1. monoclinic barium bismuthate (C2/m, no. 12): DFT-PBEsol minimum distance from Bi to its nearest neighbors 2.141 Å, maximum first-shell Bi–neighbour separation r_max 2.288 Å
2. Bi₂Sb₂Se₃Te₃ (Cm, no. 8): PBE+D3(BJ) minimum distance from Bi to its nearest neighbors 2.914 Å, maximum first-shell Bi–neighbour separation r_max 3.155 Å